r²SCAN run on Ca2RhCu3Ge4 [P-4m2] (remark: metallic, and in good metals electrons carry most of the heat) finished: B/G = 3.01, longitudinal speed of sound = 4.61 km/s, shear wave velocity = 2.21 km/s, mean acoustic wave velocity = 2.48 km/s, θ_Debye = 285 K, theoretical minimum κL = 0.75 W/m-K
r²SCAN+rVV10 run on SnTa2Te4 [No. 14] finished: B/G = 1.65, longitudinal speed of sound = 2.87 km/s, shear wave velocity = 1.66 km/s, mean acoustic wave velocity = 1.85 km/s, θ_Debye = 181 K, theoretical minimum κL = 0.37 W/m-K
r²SCAN+U run on cobaltoblödite (Na2Co(SO4)2·4H2O) finished: B/G = 1.78, longitudinal speed of sound = 5.20 km/s, shear wave velocity = 2.94 km/s, mean acoustic wave velocity = 3.27 km/s, θ_Debye = 455 K, theoretical minimum κL = 1.3 W/m-K
r²SCAN+U run on Rb2CrF6 [Fm-3m] finished: B/G = 3.01, longitudinal speed of sound = 2.86 km/s, shear wave velocity = 1.37 km/s, mean acoustic wave velocity = 1.54 km/s, θ_Debye = 178 K, theoretical minimum κL = 0.47 W/m-K
r²SCAN+U run on LaBi3Ni4O12 [No. 1] finished: B/G = 2.12, longitudinal speed of sound = 5.15 km/s, shear wave velocity = 2.77 km/s, mean acoustic wave velocity = 3.09 km/s, θ_Debye = 404 K, theoretical minimum κL = 1.1 W/m-K
r²SCAN run on V4FeRh4 [No. 139] (remark: metallic, and in good metals electrons carry most of the heat) finished: B/G = 3.44, longitudinal speed of sound = 5.79 km/s, shear wave velocity = 2.65 km/s, mean acoustic wave velocity = 2.99 km/s, θ_Debye = 375 K, theoretical minimum κL = 1.1 W/m-K
r²SCAN run on Ca3Al2N4 [Pnnm] finished: B/G = 1.30, longitudinal speed of sound = 8.56 km/s, shear wave velocity = 5.28 km/s, mean acoustic wave velocity = 5.82 km/s, θ_Debye = 727 K, theoretical minimum κL = 1.9 W/m-K
r²SCAN run on dicalcium pyrophosphate [No. 12] finished: B/G = 2.12, longitudinal speed of sound = 7.41 km/s, shear wave velocity = 3.99 km/s, mean acoustic wave velocity = 4.45 km/s, θ_Debye = 563 K, theoretical minimum κL = 1.5 W/m-K
r²SCAN run on ScPd2ZnAl2 [P-3m1] (remark: metallic, and in good metals electrons carry most of the heat) finished: B/G = 2.93, longitudinal speed of sound = 5.12 km/s, shear wave velocity = 2.48 km/s, mean acoustic wave velocity = 2.79 km/s, θ_Debye = 330 K, theoretical minimum κL = 0.89 W/m-K
r²SCAN run on wurtz-stannite Cu2MnSiS4 finished: B/G = 2.68, longitudinal speed of sound = 5.64 km/s, shear wave velocity = 2.82 km/s, mean acoustic wave velocity = 3.16 km/s, θ_Debye = 357 K, theoretical minimum κL = 0.90 W/m-K
r²SCAN run on Ba2NbN3 [No. 15] finished: B/G = 2.16, longitudinal speed of sound = 4.40 km/s, shear wave velocity = 2.35 km/s, mean acoustic wave velocity = 2.63 km/s, θ_Debye = 287 K, theoretical minimum κL = 0.68 W/m-K
r²SCAN run on ScTiCu4Ga2 [No. 123] (remark: metallic, and in good metals electrons carry most of the heat) finished: B/G = 2.50, longitudinal speed of sound = 5.29 km/s, shear wave velocity = 2.70 km/s, mean acoustic wave velocity = 3.03 km/s, θ_Debye = 376 K, theoretical minimum κL = 1.0 W/m-K
r²SCAN+rVV10 run on C14H16N2O2S [P-1] finished: B/G = 1.79, longitudinal speed of sound = 4.07 km/s, shear wave velocity = 2.30 km/s, mean acoustic wave velocity = 2.56 km/s, θ_Debye = 367 K, theoretical minimum κL = 1.1 W/m-K
r²SCAN run on Na4TeO5 [No. 2] finished: B/G = 1.45, longitudinal speed of sound = 5.54 km/s, shear wave velocity = 3.32 km/s, mean acoustic wave velocity = 3.68 km/s, θ_Debye = 476 K, theoretical minimum κL = 1.3 W/m-K
r²SCAN run on Nb2AuAl [No. 139] (remark: metallic, and in good metals electrons carry most of the heat) finished: B/G = 3.96, longitudinal speed of sound = 4.80 km/s, shear wave velocity = 2.08 km/s, mean acoustic wave velocity = 2.35 km/s, θ_Debye = 274 K, theoretical minimum κL = 0.76 W/m-K
r²SCAN+rVV10 run on MgMnSe2 [R3m] finished: B/G = 3.37, longitudinal speed of sound = 4.35 km/s, shear wave velocity = 2.01 km/s, mean acoustic wave velocity = 2.26 km/s, θ_Debye = 229 K, theoretical minimum κL = 0.54 W/m-K
r²SCAN run on LaMg6In4 [P-6m2] (remark: metallic, and in good metals electrons carry most of the heat) finished: B/G = 2.65, longitudinal speed of sound = 3.92 km/s, shear wave velocity = 1.97 km/s, mean acoustic wave velocity = 2.20 km/s, θ_Debye = 226 K, theoretical minimum κL = 0.52 W/m-K
r²SCAN run on Ti6RhGa [Amm2] (remark: metallic, and in good metals electrons carry most of the heat) finished: B/G = 3.28, longitudinal speed of sound = 5.57 km/s, shear wave velocity = 2.59 km/s, mean acoustic wave velocity = 2.92 km/s, θ_Debye = 343 K, theoretical minimum κL = 0.93 W/m-K
r²SCAN run on LiIrB [Fddd] (remark: metallic, and in good metals electrons carry most of the heat) finished: B/G = 2.32, longitudinal speed of sound = 5.37 km/s, shear wave velocity = 2.81 km/s, mean acoustic wave velocity = 3.14 km/s, θ_Debye = 406 K, theoretical minimum κL = 1.1 W/m-K
r²SCAN+U run on MnO2 [Pbcn] finished: B/G = 1.58, longitudinal speed of sound = 8.95 km/s, shear wave velocity = 5.24 km/s, mean acoustic wave velocity = 5.81 km/s, θ_Debye = 828 K, theoretical minimum κL = 2.5 W/m-K
r²SCAN run on Na2ZnAlF7 [Imma] finished: B/G = 1.87, longitudinal speed of sound = 5.93 km/s, shear wave velocity = 3.32 km/s, mean acoustic wave velocity = 3.69 km/s, θ_Debye = 481 K, theoretical minimum κL = 1.3 W/m-K
r²SCAN run on Pr2Rh3Si [R-3m] (remark: metallic, and in good metals electrons carry most of the heat) finished: B/G = 3.12, longitudinal speed of sound = 4.65 km/s, shear wave velocity = 2.20 km/s, mean acoustic wave velocity = 2.48 km/s, θ_Debye = 280 K, theoretical minimum κL = 0.72 W/m-K
r²SCAN run on Ti3Cu4 [I4/mmm] (remark: metallic, and in good metals electrons carry most of the heat) finished: B/G = 2.18, longitudinal speed of sound = 5.91 km/s, shear wave velocity = 3.15 km/s, mean acoustic wave velocity = 3.52 km/s, θ_Debye = 438 K, theoretical minimum κL = 1.2 W/m-K
r²SCAN run on YMg12 [No. 139] (remark: metallic, and in good metals electrons carry most of the heat) finished: B/G = 1.31, longitudinal speed of sound = 6.34 km/s, shear wave velocity = 3.90 km/s, mean acoustic wave velocity = 4.31 km/s, θ_Debye = 447 K, theoretical minimum κL = 0.96 W/m-K
r²SCAN run on Ca3In2Ge3O12 [No. 230] finished: B/G = 2.09, longitudinal speed of sound = 6.50 km/s, shear wave velocity = 3.51 km/s, mean acoustic wave velocity = 3.92 km/s, θ_Debye = 503 K, theoretical minimum κL = 1.4 W/m-K
r²SCAN run on PdGe2 [Fm-3m] (remark: metallic, and in good metals electrons carry most of the heat) finished: B/G = 12.5, longitudinal speed of sound = 4.00 km/s, shear wave velocity = 1.07 km/s, mean acoustic wave velocity = 1.23 km/s, θ_Debye = 139 K, theoretical minimum κL = 0.50 W/m-K
r²SCAN run on BiMg2O2(PO4) [Cmcm] finished: B/G = 1.96, longitudinal speed of sound = 5.61 km/s, shear wave velocity = 3.09 km/s, mean acoustic wave velocity = 3.44 km/s, θ_Debye = 444 K, theoretical minimum κL = 1.2 W/m-K
r²SCAN+rVV10 run on SrAg2SnSe3S [P1] finished: B/G = 2.86, longitudinal speed of sound = 3.26 km/s, shear wave velocity = 1.59 km/s, mean acoustic wave velocity = 1.79 km/s, θ_Debye = 181 K, theoretical minimum κL = 0.41 W/m-K
r²SCAN run on Ti2VSe4 [No. 8] finished: B/G = 1.54, longitudinal speed of sound = 4.76 km/s, shear wave velocity = 2.81 km/s, mean acoustic wave velocity = 3.11 km/s, θ_Debye = 341 K, theoretical minimum κL = 0.78 W/m-K
r²SCAN run on Sc4Pd3Zn2 [C2/m] (remark: metallic, and in good metals electrons carry most of the heat) finished: B/G = 2.86, longitudinal speed of sound = 4.56 km/s, shear wave velocity = 2.23 km/s, mean acoustic wave velocity = 2.50 km/s, θ_Debye = 285 K, theoretical minimum κL = 0.74 W/m-K
r²SCAN+rVV10 run on SrSn3Br8 [No. 166] finished: B/G = 2.32, longitudinal speed of sound = 2.48 km/s, shear wave velocity = 1.30 km/s, mean acoustic wave velocity = 1.45 km/s, θ_Debye = 133 K, theoretical minimum κL = 0.27 W/m-K
r²SCAN run on marcasite-type FeSe2 [Pnnm] finished: B/G = 1.23, longitudinal speed of sound = 6.02 km/s, shear wave velocity = 3.76 km/s, mean acoustic wave velocity = 4.15 km/s, θ_Debye = 485 K, theoretical minimum κL = 1.2 W/m-K; vs experiment: Debye temperature 366 K (calorimetric, near 0 K, from T^3 law)